Computed values

* B2 Mo₀.₅W₀.₅: WC (remark: doubtful: it includes the strain energy of another functional's geometry) mixing energy relative to Mo and W in the Im3̄m structure -11.21 meV/atom